Computed values

Formula  Space group  System  Method  Remark  Result
AlAs  -  substitutional silicon impurity at the aluminum site complexed with an aluminum monovacancy, most favourable atomic arrangement for each defect charge  r2SCAN  not checked against measurements  relaxation volume (charge -1, Fermi level at the valence band top) -14.2 Å³; relaxation volume (charge -1, Fermi level at the conduction band bottom) -11.1 Å³; slope of the formation energy with tensile biaxial strain in the (001) plane (charge -1, Fermi level at the valence band top, minimum over orientations) 60 meV/%; slope of the formation energy with tensile biaxial strain in the (001) plane (charge -1, Fermi level at the valence band top, maximum over orientations) 84 meV/%; slope of the formation energy with tensile strain under uniaxial stress along [110] (charge -1, Fermi level at the valence band top, minimum over orientations) 5 meV/%; slope of the formation energy with tensile strain under uniaxial stress along [110] (charge -1, Fermi level at the valence band top, maximum over orientations) 63 meV/%
Co  P63/mmc  P migration by the interstitial mechanism, ferromagnetic, at the highest saddle for diffusion in three dimensions, P next to 9 Co  RPBE  rough, from a coarse k-mesh  relaxation volume 18.3 Å³
α-quartz SiO2  -  substitutional boron impurity at the silicon site complexed with a lithium interstitial defect, most favourable atomic arrangement for each defect charge  HSE06  not checked against measurements  relaxation volume (charge 0) -10.6 Å³; slope of the formation energy with tensile biaxial strain in the (001) plane (charge 0) 26 meV/%; slope of the formation energy with tensile strain under uniaxial stress along [100] (charge 0, minimum over orientations) 1 meV/%; slope of the formation energy with tensile strain under uniaxial stress along [100] (charge 0, maximum over orientations) 18 meV/%
cubic ZrN  Fm-3m  one O atom captured by the Zr monovacancy, O adjacent to 3 Zr and 4 N  r2SCAN  rough, from a coarse k-mesh  relaxation volume 5.8 Å³
sapphire (Al2O3)  -  substitutional chlorine impurity at the oxygen site complexed with a substitutional silicon impurity at the aluminum site, most favourable atomic arrangement for each defect charge  r2SCAN  not checked against measurements  relaxation volume (charge 0) 19.1 Å³; slope of the formation energy with tensile biaxial strain in the (001) plane (charge 0) -516 meV/%; slope of the formation energy with tensile strain under uniaxial stress along [100] (charge 0, minimum over orientations) -214 meV/%; slope of the formation energy with tensile strain under uniaxial stress along [100] (charge 0, maximum over orientations) -154 meV/%
4H-SiC  P63mc  Be on Si's site next to Be on Si's site, in its lowest form at each charge  HSEsol  not checked against measurements  relaxation volume (charge -1, Fermi level at the valence band top) -0.5 Å³; relaxation volume (charge -1, Fermi level at the conduction band bottom) -0.8 Å³; slope of the formation energy with tensile biaxial strain in the (001) plane (charge -1, Fermi level at the valence band top) 91 meV/%; slope of the formation energy with tensile strain under uniaxial stress along [100] (charge -1, Fermi level at the valence band top, minimum over orientations) 20 meV/%; slope of the formation energy with tensile strain under uniaxial stress along [100] (charge -1, Fermi level at the valence band top, maximum over orientations) 62 meV/%
monoclinic Ga2O3  -  substitutional iron impurity at the gallium site complexed with a substitutional germanium impurity at the gallium site, most favourable atomic arrangement for each defect charge  r2SCAN  not checked against measurements  relaxation volume (charge +1, Fermi level at the valence band top) 0.9 Å³; relaxation volume (charge +1, Fermi level at the conduction band bottom) 8.1 Å³
β-Si3N4  -  substitutional aluminum impurity at the silicon site complexed with a substitutional carbon impurity at the silicon site, most favourable atomic arrangement for each defect charge  r2SCAN  not checked against measurements  relaxation volume (charge -1, Fermi level at the valence band top) -6.1 Å³; relaxation volume (charge -1, Fermi level at the conduction band bottom) -8.4 Å³; slope of the formation energy with tensile biaxial strain in the (001) plane (charge -1, Fermi level at the valence band top) 167 meV/%; slope of the formation energy with tensile strain under uniaxial stress along [100] (charge -1, Fermi level at the valence band top, minimum over orientations) 35 meV/%; slope of the formation energy with tensile strain under uniaxial stress along [100] (charge -1, Fermi level at the valence band top, maximum over orientations) 66 meV/%